First-principles data

- K2GeSe3 (P-1), temperature: 300 K: r2SCAN+rVV10 percentage ratio of third-order to harmonic forces under classical thermal sampling 22, four-phonon share of heat-carrying phonon scattering in per cent 14, percentage of κ_lat carried by phonon coherences 21
- Ag2InBS4 (I-4), temperature: 300 K: r2SCAN meta-GGA percentage ratio of third-order to harmonic forces under classical thermal sampling 19, four-phonon share of heat-carrying phonon scattering in per cent 30, percentage of κ_lat carried by phonon coherences 20
- HfFeIrAl (F-43m), temperature: 600 K: r2SCAN meta-GGA percentage ratio of third-order to harmonic forces under classical thermal sampling 14, four-phonon share of heat-carrying phonon scattering in per cent 8, percentage of κ_lat carried by phonon coherences 1
- Sr2CaIrO6 (P21/c), at 600 K: r2SCAN meta-GGA percentage ratio of third-order to harmonic forces under classical thermal sampling 22, four-phonon share of heat-carrying phonon scattering in per cent 17, percentage of κ_lat carried by phonon coherences 27
- La15GdO24 (C2), temperature: 300 K: r2SCAN meta-GGA percentage ratio of third-order to harmonic forces under classical thermal sampling 15, four-phonon share of heat-carrying phonon scattering in per cent 3, percentage of κ_lat carried by phonon coherences 10
- Pt2SnS6 (C2/m), temperature: 600 K: r2SCAN+rVV10 percentage ratio of third-order to harmonic forces under classical thermal sampling 20, four-phonon share of heat-carrying phonon scattering in per cent 10, percentage of κ_lat carried by phonon coherences 1
- ordered BaZr0.5Ti0.5N2 (P4mm), temperature: 300 K: r2SCAN meta-GGA percentage ratio of third-order to harmonic forces under classical thermal sampling 14, four-phonon share of heat-carrying phonon scattering in per cent 7, percentage of κ_lat carried by phonon coherences 3
- BaSi2B2O8 (Pnma), at 600 K: r2SCAN meta-GGA percentage ratio of third-order to harmonic forces under classical thermal sampling 17, four-phonon share of heat-carrying phonon scattering in per cent 11, percentage of κ_lat carried by phonon coherences 30
- MgAl2VO6 (P1), at 600 K: r2SCAN+U percentage ratio of third-order to harmonic forces under classical thermal sampling 18, four-phonon share of heat-carrying phonon scattering in per cent 9, percentage of κ_lat carried by phonon coherences 16
- Sr2MgMoO6 (P21/c), at 600 K: r2SCAN meta-GGA percentage ratio of third-order to harmonic forces under classical thermal sampling 20, four-phonon share of heat-carrying phonon scattering in per cent 23, percentage of κ_lat carried by phonon coherences 45
- Sr2GeSe4 (Ama2), temperature: 300 K: r2SCAN+rVV10 percentage ratio of third-order to harmonic forces under classical thermal sampling 19, four-phonon share of heat-carrying phonon scattering in per cent 15, percentage of κ_lat carried by phonon coherences 28
- CuAlHfS4 (Imma), temperature: 300 K: r2SCAN meta-GGA percentage ratio of third-order to harmonic forces under classical thermal sampling 19, four-phonon share of heat-carrying phonon scattering in per cent 9, percentage of κ_lat carried by phonon coherences 7
- BiInTe (Pnma), temperature: 300 K: r2SCAN+rVV10 percentage ratio of third-order to harmonic forces under classical thermal sampling 20, four-phonon share of heat-carrying phonon scattering in per cent 11, percentage of κ_lat carried by phonon coherences 2
- La3MnFeS7 (P63), temperature: 600 K: r2SCAN meta-GGA percentage ratio of third-order to harmonic forces under classical thermal sampling 26, four-phonon share of heat-carrying phonon scattering in per cent 11, percentage of κ_lat carried by phonon coherences 31
- MgAl2Se2S2 (R-3m), temperature: 300 K: r2SCAN+rVV10 percentage ratio of third-order to harmonic forces under classical thermal sampling 17, four-phonon share of heat-carrying phonon scattering in per cent 7, percentage of κ_lat carried by phonon coherences 1
- ordered Ba0.5Sr1.5Sn (Pmc21), temperature: 600 K: r2SCAN meta-GGA percentage ratio of third-order to harmonic forces under classical thermal sampling 26, four-phonon share of heat-carrying phonon scattering in per cent 17, percentage of κ_lat carried by phonon coherences 33
- In3AsSe3 (Pmn21), at 300 K: r2SCAN+rVV10 percentage ratio of third-order to harmonic forces under classical thermal sampling 20, four-phonon share of heat-carrying phonon scattering in per cent 28, percentage of κ_lat carried by phonon coherences 4
- SrMg2Ga2N4 (Cm), temperature: 300 K: r2SCAN meta-GGA percentage ratio of third-order to harmonic forces under classical thermal sampling 16, four-phonon share of heat-carrying phonon scattering in per cent 7, percentage of κ_lat carried by phonon coherences 2
- In2GeS4 (Pnma), temperature: 600 K: r2SCAN meta-GGA percentage ratio of third-order to harmonic forces under classical thermal sampling 26, four-phonon share of heat-carrying phonon scattering in per cent 11, percentage of κ_lat carried by phonon coherences 20
- ilmenite-type zinc metatitanate, temperature: 600 K: r2SCAN meta-GGA percentage ratio of third-order to harmonic forces under classical thermal sampling 21, four-phonon share of heat-carrying phonon scattering in per cent 22, percentage of κ_lat carried by phonon coherences 27
- YBiMg2O6 (R3), temperature: 600 K: r2SCAN meta-GGA percentage ratio of third-order to harmonic forces under classical thermal sampling 22, four-phonon share of heat-carrying phonon scattering in per cent 6, percentage of κ_lat carried by phonon coherences 12
- Cu2HgSnTeS3 (Cm), temperature: 300 K: r2SCAN meta-GGA percentage ratio of third-order to harmonic forces under classical thermal sampling 24, four-phonon share of heat-carrying phonon scattering in per cent 30, percentage of κ_lat carried by phonon coherences 6
- MgMnO3 (Pnma), at 600 K: r2SCAN+U percentage ratio of third-order to harmonic forces under classical thermal sampling 19, four-phonon share of heat-carrying phonon scattering in per cent 21, percentage of κ_lat carried by phonon coherences 29
- InPSeS3 (P1), temperature: 600 K: r2SCAN+rVV10 percentage ratio of third-order to harmonic forces under classical thermal sampling 23, four-phonon share of heat-carrying phonon scattering in per cent 21, percentage of κ_lat carried by phonon coherences 5